Formula; Symmetry; System; Functional; Remark; Result
W2Ni5Pt; C2; middle pair; DFT (PBEsol); -; "density of states N(E) averaged over approximately E_F ± 0.4 eV 0.554 states/eV per atom; pair interaction energy (negative = attractive) -0.349 eV"
L10 MnPt; -; -; PBEsol+DMFT; -; "largest lasting magnetic moment of any d shell in the paramagnetic regime 3.763 μ_B; maximum short-time (τ = 0) d-shell moment 3.894 μ_B"
HfZr6In; P-6m2; -; revTPSS; -; density of states N(E) averaged over approximately E_F ± 0.4 eV 1.013 states/eV per atom
PdTe4Zr; P-3m1; Ti_{Zr}, 1 in 4; PBEsol+DMFT; -; "largest lasting magnetic moment of any d shell in the paramagnetic regime 0.332 μ_B; maximum short-time (τ = 0) d-shell moment 1.589 μ_B"
BaSiSr; Pnma; -; DFT (PBEsol); -; V/N 34.5 Å³/atom
orthorhombic PtSi; Pnma; Sn substituting for Pt, 1 in 16; AM05; -; density of states N(E) averaged over approximately E_F ± 0.4 eV 0.304 states/eV per atom
LaI2; Cm; neutral La vacancy, 36-atom cell; optB88-vdW; -; density of states N(E) averaged over approximately E_F ± 0.4 eV 0.686 states/eV per atom
(10-10) Cu3Zr surface; P6_3/mmc; 9.7 Å film; HSE06 hybrid DFT; -; density of states N(E) averaged over approximately E_F ± 0.2 eV 0.392 states/eV per atom
(100) HfNiRuSi2 surface; I-4m2; 7.6 Å film; DFT (PBEsol); -; surface formation energy 2.57 J/m²
(10-11) Ir2PdSn4 surface; R-3m; 10.8 Å film; vdW-DF; -; work function Φ 4.19 eV
(10-10) CoNiPt2 surface; R-3m; 7.7 Å film; HSE06 hybrid DFT; -; net magnetic moment μ 0.96 μB/atom
(001) high-temperature barium metasilicate surface; -; 12.4 Å film; PBEsol+D3; doubtful; calculated energy band gap 4.38 eV
NaN3 (sodium azide); R-3m; neutral O_{i}, 32-atom cell, N-rich; DFT-LDA; doubtful: it includes the strain energy of another functional's geometry; energy of formation -0.02 eV
O6Pt2Sn; -; neutral V_{Pt} in a sheet, 27-atom cell; DFT (PBEsol); doubtful; ionization potential (IP) 7.48 eV
(010) AgAuK2S2 surface; C2/m; 12.6 Å film; r2SCAN meta-GGA; -; calculated energy band gap 2.49 eV
As2Nb3P2Ta; C2; neutral V_{As} (site 2 of 2), 32-atom cell; HSE06 hybrid DFT; -; density of states N(E) averaged over approximately E_F ± 0.4 eV 0.258 states/eV per atom
InMgSc2; Pmmm; neutral Mg_{i}, 32-atom cell; r2SCAN meta-GGA; -; greatest distance moved by any host atom 0.569 Å
AuCu2Pd5; I4/mmm; Cd_{Cu}, 25% Cd; r2SCAN-L; -; density of states N(E) averaged over approximately E_F ± 0.4 eV 0.804 states/eV per atom
(010) Li3Ni2O6Sb surface; C2/m; 8.9 Å film; r2SCAN+rVV10; -; E_vac − E_CBM 3.53 eV
Al2AsSb; Amm2; (010) surface, 8.1 Å film; DFT (PBEsol); -; work function Φ 4.57 eV
O3VZn; Cmcm; -; DFT-LDA; -; m_e* 1.39 m_0
CuMg3RhY3Zn; P3; neutral V_{Y}, 27-atom cell, from the pure elements; MACE-MPA-0 (machine-learned potential); -; energy of formation 2.59 eV
KMgRbSnTe4; I222; -; DFT (PBEsol); doubtful; ε_s 10.9
Rh5Pt3; P4/mmm; (110) surface, 9.6 Å film; HSE06 hybrid DFT; doubtful; density of states N(E) averaged over approximately E_F ± 0.2 eV 1.075 states/eV per atom